First-principles data

At the PBEsol ΔSCF on r2SCAN+rVV10 geometries level, a surface Pd atom (bonded to 9 Pd, and to C of the adsorbate; level with the adsorbate-free surface's top heavy atom; Pd-Pd 2.76 to 2.79 Å, Pd-adsorbate C 2.22 Å) beside intact adsorbed Ru(EtCp)2 on bare Pd(111) (coverage 0.95 per nm²) (remark: its lab check passed, but had no case like this; partly dissociated, with a bond stretched by over 18%) shows a core-level Pd 3d5/2 binding energy (from the Fermi level, calibrated to one measured line) of 335.24 eV and a core-level Pd 3d5/2 binding-energy shift (relative to the substrate's own line) of 0.16 eV.